| compound | symmetry | functional | static ε$_r$ |
|---|---|---|---|
| Ca2SbCl | R-3m | r2SCAN+rVV10 | 18.3 |
| hieratite (K$_2$SiF$_6$) | - | DFT (r2SCAN) | 5.0 |
| Rb2HfF6 | P-3m1 | r2SCAN+rVV10 | 6.9 |
| rhombohedral Ca$_2$BiBr | R$\bar{3}$m, rhombohedral | r2SCAN+rVV10 | 16.2 |
| orthorhombic Cs$_2$ZrO$_3$ | Cmcm, orthorhombic | hybrid DFT (HSE06) | 16.8 |
| HgBeTe2 | I-42d | DFT (r2SCAN) | 15.1 |
| Cs2AgAlF6 | Fm-3m | DFT (r2SCAN) | 7.4 |